First-principles data

pyrite-type tin dioxide, under 8 GPa by GGA-PBEsol => theoretical smallest direct gap 0.961 eV [observed: SnO2 (P42/mnm) at ambient pressure: band gap = 3.5 eV (approximate)]